Computed values

Calculations on a Ga atom (bonded to 4 O; 3.86 Å from the defect) at an O vacancy holding one H (charge -1; as H on metal; the missing O was bonded to 1 Ga and 2 Zn; nearest metals Ga at 1.8 Å, Zn at 2.1 Å, In at 2.5 Å, Zn at 3.0 Å and Zn at 3.4 Å) in a-InGaZnO₄ with LAK on r2SCAN geometries (remark: such values missed their lab check; a learned potential made the glass; metals trap two of the electrons, and in HSE06 such forms are almost never as stable as charge +1; includes a lasting rearrangement of the glass; the sign means little, as η is near 1) yield a NQCC C_Q for Ga-71 of 14.4 MHz.